At the DFT-r2SCAN level, V₃C [P6₃22] shows an enthalpy of formation of -0.32 eV atom⁻¹. At the DFT-r2SCAN level, TiMn2GaC2 [P63/mmc] shows an enthalpy of formation of -0.44 eV atom⁻¹. According to r2SCAN+rVV10, yttrium borate [Cmcm] has an enthalpy of formation of -3.42 eV atom⁻¹. At the DFT-HSE06 level, CeHf7O16 [P1] shows an enthalpy of formation of -3.57 eV atom⁻¹.